Computed values

At the PBEsol+D3(BJ) level, a 2D sheet of As3 H5 O10 in P-1, triclinic (2 layers thick) (remark: doubtful) shows a directionally averaged hole effective mass (harmonic mean) of 8.734 mₑ.